Calculated properties

We ran DFT-HSE06 on the Ti–H complex (Ti(Hf)–Hᵢ) in orthorhombic hafnia (HfO₂) (Pca2₁) (remark: some electrons of Ti_Hf–H_i(-6) may be the host's own; Ti_Hf–H_i(-6) may not be converged) and found that its binding energy (positive if they attract) (Ti_Hf(-2) + H_i(-1) + 3 e⁻ → Ti_Hf–H_i(-6)) is 0.50 eV.